Simulation summary

Task: estimate the r2SCAN+rVV10 result for atomic N adsorbed on amorphous Al2O3 with 7.2 OH per nm² (coverage 0.90 per nm²) (remark: one small patch, and a learned potential made the glass; the surface is metastable, as it has a lower form; at best metastable, as a reacted form is lower in r2SCAN+rVV10; a bond of the surface opens).
Answer: shortest bond from adsorbate N to surface Al 1.87 angstrom and shortest bond from adsorbate N to surface O 1.34 angstrom